First-principles data

* bare TiN(100), Cl atom (bonded to Ti of the surface) of the adsorbed product of the step HfCl4 → HfCl3* + Cl*, coverage 0.86 per nm²: r2SCAN+rVV10 (remark: the program warned about the relaxation's electronic state; the product may have lower forms) bond length Cl-Ti (to the surface) 2.35 Å, height above the adsorbate-free surface's top heavy atom 2.4 Å